BiAlSb₂S₆ (space group R3m); LDA; calculated bandgap energy 0.21 eV